Computed values

G0W0@ωB97X-D3(BJ)//ωB97X-D3(BJ) predicts that gaseous Ru(CO)5 (name: pentacarbonylruthenium) (remark: not checked against measurements) has a binding energy of occupied level 7 (counted from the highest, with levels of like energy grouped) of 16.7 eV, a binding energy of occupied level 8 (counted from the highest, with levels of like energy grouped) of 17.1 eV, a binding energy of occupied level 9 (counted from the highest, with levels of like energy grouped) of 19.0 eV, a binding energy of occupied level 10 (counted from the highest, with levels of like energy grouped) of 19.5 eV, a binding energy of occupied level 11 (counted from the highest, with levels of like energy grouped) of 19.8 eV and a binding energy of occupied level 12 (counted from the highest, with levels of like energy grouped) of 35.1 eV.
G0W0@ωB97X-D3(BJ)//ωB97X-D3(BJ) gives gaseous IrCp(C4H6) (name: (butadiene)(cyclopentadienyl)iridium) (remark: not checked against measurements) a binding energy of occupied level 7 (counted from the highest, with levels of like energy grouped) of 10.6 eV, a binding energy of occupied level 8 (counted from the highest, with levels of like energy grouped) of 11.3 eV, a binding energy of occupied level 9 (counted from the highest, with levels of like energy grouped) of 12.7 eV, a binding energy of occupied level 10 (counted from the highest, with levels of like energy grouped) of 12.9 eV, a binding energy of occupied level 11 (counted from the highest, with levels of like energy grouped) of 13.4 eV and a binding energy of occupied level 12 (counted from the highest, with levels of like energy grouped) of 13.9 eV.
G0W0@ωB97X-D3(BJ)//ωB97X-D3(BJ) gives gaseous Si(OMe)2(OEt) (name: ethoxodimethoxosilicon) (remark: not checked against measurements) a binding energy of occupied level 7 (counted from the highest, with levels of like energy grouped) of 12.6 eV, a binding energy of occupied level 8 (counted from the highest, with levels of like energy grouped) of 13.4 eV, a binding energy of occupied level 9 (counted from the highest, with levels of like energy grouped) of 13.8 eV, a binding energy of occupied level 10 (counted from the highest, with levels of like energy grouped) of 14.5 eV, a binding energy of occupied level 11 (counted from the highest, with levels of like energy grouped) of 15.3 eV and a binding energy of occupied level 12 (counted from the highest, with levels of like energy grouped) of 15.8 eV.
G0W0@ωB97X-D3(BJ)//ωB97X-D3(BJ) predicts that gaseous MoF(OH) (name: fluoro(hydroxo)molybdenum) (remark: not checked against measurements) has a binding energy of occupied level 7 (counted from the highest, with levels of like energy grouped) of 13.9 eV, a binding energy of occupied level 8 (counted from the highest, with levels of like energy grouped) of 14.4 eV, a binding energy of occupied level 9 (counted from the highest, with levels of like energy grouped) of 14.8 eV, a binding energy of occupied level 10 (counted from the highest, with levels of like energy grouped) of 16.9 eV, a binding energy of occupied level 11 (counted from the highest, with levels of like energy grouped) of 30.4 eV and a binding energy of occupied level 12 (counted from the highest, with levels of like energy grouped) of 34.7 eV.
G0W0@ωB97X-D3(BJ)//ωB97X-D3(BJ) predicts that gaseous GeN (name: germanium mononitride) (remark: not checked against measurements) has a binding energy of occupied level 7 (counted from the highest, with levels of like energy grouped) of 22.6 eV and a binding energy of occupied level 8 (counted from the highest, with levels of like energy grouped) of 24.1 eV.
G0W0@ωB97X-D3(BJ)//ωB97X-D3(BJ) gives gaseous LaCl2(NHMe) (name: dichloro(methylamido)lanthanum) (remark: not checked against measurements) a binding energy of occupied level 7 (counted from the highest, with levels of like energy grouped) of 11.8 eV, a binding energy of occupied level 8 (counted from the highest, with levels of like energy grouped) of 14.3 eV, a binding energy of occupied level 9 (counted from the highest, with levels of like energy grouped) of 15.1 eV, a binding energy of occupied level 10 (counted from the highest, with levels of like energy grouped) of 16.0 eV, a binding energy of occupied level 11 (counted from the highest, with levels of like energy grouped) of 21.5 eV and a binding energy of occupied level 12 (counted from the highest, with levels of like energy grouped) of 22.9 eV.
G0W0@ωB97X-D3(BJ)//ωB97X-D3(BJ) gives gaseous SnF3 (name: tin trifluoride) (remark: not checked against measurements) a binding energy of occupied level 7 (counted from the highest, with levels of like energy grouped) of 18.8 eV, a binding energy of occupied level 8 (counted from the highest, with levels of like energy grouped) of 36.0 eV and a binding energy of occupied level 9 (counted from the highest, with levels of like energy grouped) of 36.6 eV.
G0W0@ωB97X-D3(BJ)//ωB97X-D3(BJ) gives gaseous RuHF2 (name: difluorohydridoruthenium) (remark: not checked against measurements) a binding energy of occupied level 7 (counted from the highest, with levels of like energy grouped) of 14.3 eV, a binding energy of occupied level 8 (counted from the highest, with levels of like energy grouped) of 14.4 eV, a binding energy of occupied level 9 (counted from the highest, with levels of like energy grouped) of 14.7 eV, a binding energy of occupied level 10 (counted from the highest, with levels of like energy grouped) of 14.8 eV, a binding energy of occupied level 11 (counted from the highest, with levels of like energy grouped) of 16.1 eV and a binding energy of occupied level 12 (counted from the highest, with levels of like energy grouped) of 16.5 eV.
G0W0@ωB97X-D3(BJ)//ωB97X-D3(BJ) gives gaseous TiCl3(dmp) (name: trichloro(3-dimethylaminopropyl)titanium) (remark: not checked against measurements) a binding energy of occupied level 7 (counted from the highest, with levels of like energy grouped) of 11.9 eV, a binding energy of occupied level 8 (counted from the highest, with levels of like energy grouped) of 12.3 eV, a binding energy of occupied level 9 (counted from the highest, with levels of like energy grouped) of 12.7 eV, a binding energy of occupied level 10 (counted from the highest, with levels of like energy grouped) of 13.1 eV, a binding energy of occupied level 11 (counted from the highest, with levels of like energy grouped) of 13.4 eV and a binding energy of occupied level 12 (counted from the highest, with levels of like energy grouped) of 14.0 eV.
G0W0@ωB97X-D3(BJ)//ωB97X-D3(BJ) predicts that gaseous Nb(O)H(OiPr)2 (name: hydridodiisopropoxooxoniobium) (remark: not checked against measurements) has a binding energy of occupied level 7 (counted from the highest, with levels of like energy grouped) of 12.5 eV, a binding energy of occupied level 8 (counted from the highest, with levels of like energy grouped) of 13.1 eV, a binding energy of occupied level 9 (counted from the highest, with levels of like energy grouped) of 13.3 eV, a binding energy of occupied level 10 (counted from the highest, with levels of like energy grouped) of 13.3 eV, a binding energy of occupied level 11 (counted from the highest, with levels of like energy grouped) of 14.0 eV and a binding energy of occupied level 12 (counted from the highest, with levels of like energy grouped) of 14.1 eV.
G0W0@ωB97X-D3(BJ)//ωB97X-D3(BJ) predicts that gaseous NiF3 (name: nickel trifluoride) (remark: not checked against measurements) has a binding energy of occupied level 7 (counted from the highest, with levels of like energy grouped) of 15.9 eV, a binding energy of occupied level 8 (counted from the highest, with levels of like energy grouped) of 16.3 eV, a binding energy of occupied level 9 (counted from the highest, with levels of like energy grouped) of 16.4 eV, a binding energy of occupied level 10 (counted from the highest, with levels of like energy grouped) of 16.6 eV, a binding energy of occupied level 11 (counted from the highest, with levels of like energy grouped) of 17.2 eV and a binding energy of occupied level 12 (counted from the highest, with levels of like energy grouped) of 18.6 eV.
G0W0@ωB97X-D3(BJ)//ωB97X-D3(BJ) gives gaseous Cu(NMe2)2 (name: bis(dimethylamido)copper) (remark: not checked against measurements) a binding energy of occupied level 7 (counted from the highest, with levels of like energy grouped) of 9.9 eV, a binding energy of occupied level 8 (counted from the highest, with levels of like energy grouped) of 10.2 eV, a binding energy of occupied level 9 (counted from the highest, with levels of like energy grouped) of 10.5 eV, a binding energy of occupied level 10 (counted from the highest, with levels of like energy grouped) of 10.8 eV, a binding energy of occupied level 11 (counted from the highest, with levels of like energy grouped) of 11.3 eV and a binding energy of occupied level 12 (counted from the highest, with levels of like energy grouped) of 12.6 eV.